DFT results

Cu₄Ni₃CoV₄ (P2/m) | r²SCAN | bulk modulus B: 188 GPa
NaAgBeSiS4 (I-4), (101) surface | r²SCAN (remark: may be polar) | surface formation energy: 0.43 J/m^2
TaVO3 (R3c) | r²SCAN | volumetric mass density: 8.43 g/cm³ | E_compound − E_competing phases: 121 meV atom⁻¹ | cohesive energy Ec: 6.80 eV per atom | DOS(EF): 0.08 per eV per atom
B₃PS₃ (C222₁) | r²SCAN | elastic shear modulus: 96 GPa | Young's modulus E: 223 GPa
Ba₆OSe₂F₆ (P3̄1m) | r²SCAN | enthalpy of formation: -3.43 eV per atom
BiTb₇O₁₂ (Pa3̄) | HSE | volume: 15.4 Å³/atom
TiHf₂BaN₄ (R3̄m) | r²SCAN | enthalpy of formation: -1.65 eV per atom
In₂₄GeBi₂₂Te (P4̄m2) | r²SCAN+rVV10 | elastic shear modulus: 17 GPa | Young's modulus E: 44 GPa
RhNb₂Ta₄Se₂ (I4/mmm), (001) face | rev-vdW-DF2 | workfunction: 4.03 eV
Ga₂Zn₁₀Ni₈MgGe₃ (Cm) | r²SCAN+rVV10 | volumetric mass density: 8.01 g/cm³ | E_compound − E_competing phases: 38 meV atom⁻¹ | cohesive energy Ec: 3.42 eV per atom | DOS(EF): 0.32 per eV per atom
Cu₂P (Fm3̄m), (331) face | r²SCAN | workfunction: 4.73 eV
Ti₂LiSiO₂ (P6₃/mmc) | r²SCAN | enthalpy of formation: -2.08 eV per atom
Ni2Cu49Ge6 (Cm) | GGA-PBEsol | enthalpy of formation: 0.00 eV per atom
Zn₄Pt₃Ni (I4/mmm) | r²SCAN | bulk modulus B: 190 GPa
Co₂CaSi₂ (P4/nmm) | r²SCAN, from the Fermi surface | ⟨ħω_p⟩: 3.78 eV
Si₆C₆H₇ (Cc), neutral silicon vacancy (V_Si) | r²SCAN | change in total cell magnetization due to one vacancy: 0.00 Bohr magnetons
SbB₃O₆ (Cc) | r²SCAN | enthalpy of formation: -2.23 eV per atom
Hf3N2 (R3m), (01-12) surface | r²SCAN | surface formation energy: 2.15 J/m^2
TcHfSi₂ (Pbam), (120) face | r²SCAN | surface formation energy: 2.10 J/m^2
AlPdF₇ (P2₁/c) | HSE | calculated electronic band gap: 2.59 eV
NiVSi (Pnma) | r²SCAN | enthalpy of formation: -0.62 eV per atom
CoCuO₂ (C2/m) | r²SCAN+U | volumetric mass density: 6.48 g/cm³ | E_compound − E_competing phases: 47 meV atom⁻¹
Mn₃Ba₂Rb₂TeO₁₂ (P3̄m1) | r²SCAN+U | calculated electronic band gap: 2.90 eV
Cu2BeSiTe4 (Pc) | HSE | calculated minimum direct band gap: 1.63 eV | calculated fundamental gap including spin–orbit effects: 1.09 eV
Ag4ScSn3Te8 (R-3m) | r²SCAN | elastic shear modulus: 15 GPa | Young's modulus E: 41 GPa
PdRb₂GeO₄ (P1̄) | HSE | calculated minimum direct band gap: 3.19 eV | calculated fundamental gap including spin–orbit effects: 3.18 eV
Re₂TiNi₂TeO₁₄ (P3) | r²SCAN+U+rVV10 | E_compound − E_competing phases: 34 meV atom⁻¹
Ga₂ZnMgS₅ (P3m1) | HSE | enthalpy of formation: -0.95 eV per atom
Al₅As₃Se₃ (Cm) | r²SCAN+rVV10 | total magnetic moment per atom: 0.00 μB per atom
Ir₉Rh₁₄Tb₈Ba₄ (P2/m) | r²SCAN (remark: 4f moments left out) | total magnetic moment per atom: 0.00 μB per atom
CuCo₇Zr₄ (R3̄m) | r²SCAN | volumetric mass density: 8.23 g/cm³ | cohesive energy Ec: 5.17 eV per atom | DOS(EF): 0.818 per eV per atom
AgSb₂O₆ (C2/c) | r²SCAN | elastic shear modulus: 43 GPa | Young's modulus E: 112 GPa